DFT results

[DFT-r2SCAN] cubic ZnZrF₆ [Fm-3m, no. 225]: heat of formation = -3.48 eV per atom
[r2SCAN+rVV10] C2H4N8O6 [P-1]: heat of formation = -0.09 eV per atom
[DFT-r2SCAN] tetragonal Ca₂Cu₄GaSi₃ [P4mm, no. 99]: heat of formation = -0.40 eV per atom
[DFT-r2SCAN] tetragonal Ca₂Pd₅Ge₂ [P4/mmm, no. 123]: heat of formation = -0.71 eV per atom
[r2SCAN+rVV10] cubic Zn₃MnTe₄ [P-43m, no. 215]: heat of formation = -0.53 eV per atom
[DFT-r2SCAN] orthorhombic Ti₃TaMo₈ [Immm, no. 71]: heat of formation = -0.16 eV per atom
[DFT-r2SCAN] tetragonal Mg₂Ag₉Zn [P4/mmm, no. 123]: heat of formation = -0.09 eV per atom
[DFT-r2SCAN] rhombohedral BaAg₂Au [R-3m, no. 166]: heat of formation = -0.33 eV per atom
[DFT-r2SCAN] orthorhombic Pb₂InGaS₅ [Cmc2₁, no. 36]: heat of formation = -0.75 eV per atom
[DFT-r2SCAN] orthorhombic Na₄PbCl₆ [Cmcm, no. 63]: heat of formation = -1.90 eV per atom
[DFT-r2SCAN] orthorhombic MoRu [Cmmm, no. 65]: heat of formation = 0.01 eV per atom
[DFT-r2SCAN] rhombohedral Ba₆RhAg [R-3, no. 148]: heat of formation = -0.18 eV per atom